La2Zn (Pnma) by DFT-r2SCAN → reflectance (450 nm) 66 %, reflectance (550 nm) 69 %, reflectance (633 nm) 66 %, reflectance (650 nm) 66 %